- Re3Co5 (Pmm2): LDA density of states within about 0.2 eV of the Fermi energy 1.116 states/eV per atom, degree of spin polarisation around E_F -8.89 %, largest on-site spin moment 1.029 Bohr magnetons
- BiSbTe3, sheet: PBE+D3 ionization potential (IP) 5.1 eV
- WMo2VTe8 (Pm), (001) biaxial strain, ε = +1.2%: LDA density of states within about 0.4 eV of the Fermi energy 0.380 states/eV per atom
- InAl3N4 (Cm), -3% uniaxial strain along [010]: r²SCAN V/N 11 Å3/atom
- paraelectric LiTaO3, -2.25% uniaxial deformation along [1-100]: GGA-PBEsol unit cell dimension a 5.101 Å, c 13.76 Å, ρ 7.481 g/cm³, average nearest-neighbor distance ⟨d_NN⟩ 1.942 Å, shortest O–neighbor distance in the first coordination shell 1.931 Å, d_max from O to its first coordination shell 1.984 Å [observed: unstrained LiTaO3 (trigonal (3m), R3c): density = 7.46 g/cm³ (single crystal); unstrained LiTaO3 (trigonal, R-3c): a = 5.22, c = 13.763 Å]
- HfTiZr2O8 (I-42m), +1.5% biaxial strain in the (110) plane: GGA-PBE unit cell dimension a 5.053 Å, c 10.67 Å, ρ 6.549 g/cm³, average nearest-neighbor distance ⟨d_NN⟩ 1.985 Å, shortest O–neighbor distance in the first coordination shell 1.847 Å, d_max from O to its first coordination shell 2.266 Å
- Ge: vdW-DF-cx Poisson's ratio from the Hill-averaged bulk and shear moduli 0.225, calculated Vickers hardness (empirical relation) 6.468 GPa, longitudinal acoustic velocity (polycrystalline average) 4.863 km s⁻¹, transverse acoustic velocity v_T in polycrystalline form 2.895 km s⁻¹, Θ_D (elastic) 332.7 K [observed: Poisson's ratio = 0.273 (300 K), microindentation hardness = 800 kgf/mm² (single crystal), longitudinal speed of sound = 5.41 km/s, transverse speed of sound = 3.18 km/s (298 K, quasi-isotropic), Debye temperature = 360 K (3-layer polytype, calorimetric, fitted where Cm = half of 3R)]
- MoIrGe2 (P21): r²SCAN shortest Mo–neighbor distance in the first coordination shell 2.498 Å, d_max from Mo to its first coordination shell 3.099 Å